Computed values

Calculations on monoclinic niobium pentoxide (#11) (temperature: 300 K) with r2SCAN+rVV10 yield a κ-weighted median phonon group velocity for transport along the most conductive direction of 2.9 km s⁻¹ and a median lifetime of phonons carrying heat along the best-conducting direction of 4.5 ps.
With DFT (r2SCAN), we obtain for orthorhombic lead zirconate (#32) a powder SHG coefficient of 1.94 pm/V, a largest second-harmonic generation d coefficient for all-parallel polarisations of 2.78 pm/V and a Miller's delta of 0.022 pm/V.
Calculations on triclinic ordered Ge0.4375Si0.5625 (#1) with HSE06 + spin-orbit coupling yield a relaxation-time-normalized electrical conductivity of the undoped crystal along its most conductive axis at 600 K of 0.00058 ×10¹⁸ per Ω m s, a relaxation-time-normalized electrical conductivity of the undoped crystal along its most conductive axis at 900 K of 0.029 ×10¹⁸ per Ω m s, an intrinsic conductivity per relaxation time σ/τ at 600 K along the second most conductive axis of 0.00058 ×10¹⁸ per Ω m s, an intrinsic conductivity per relaxation time σ/τ at 900 K along the second most conductive axis of 0.028 ×10¹⁸ per Ω m s, a lowest principal conductivity over scattering time at 600 K without doping of 0.00051 ×10¹⁸ per Ω m s and a lowest principal conductivity over scattering time at 900 K without doping of 0.026 ×10¹⁸ per Ω m s.
Calculations on triclinic Ca(PF6)F (#2) with DFT (r2SCAN) yield a one-dimensional rms displacement of Ca atoms at 0 K of 0.051 Å, a one-dimensional rms displacement of P atoms at 0 K of 0.044 Å and a one-dimensional rms displacement of F atoms at 0 K of 0.065 Å.
Calculations on trigonal ScGaTeO6 (#163) with DFT (r2SCAN) yield an electronic contribution to the dielectric constant of 4.00, an ε_ionic of 10.4, an optical refractive index of 2.00, a birefringence Δn of 0.069, a normal-incidence reflectance below the band gap of 0.111 and an αel of 12.0 Å³ per formula unit.
With r2SCAN and HSE06, we obtain for monoclinic Ca5CuO6 (#12) a max. polar LO freq. of 610 cm⁻¹.
With r2SCAN+rVV10, we obtain for orthorhombic barium trisulfide (#18) (temperature: 300 K) a median mean free path (MFP) of heat-conducting phonons of 14 nm, a median vg (heat carriers) of 2.1 km s⁻¹ and a median τ of heat-carrying phonons of 5.8 ps.
Calculations on CB electrons in orthorhombic ordered Mg2.5Zn0.5N2 (#59) with r2SCAN + spin-orbit coupling yield a (PF/τ)_max (300 K) of 1.7 ×10¹⁰ W/(m K² s), a (PF/τ)_max (600 K) of 4.8 ×10¹⁰ W/(m K² s) and a (PF/τ)_max (900 K) of 8.7 ×10¹⁰ W/(m K² s).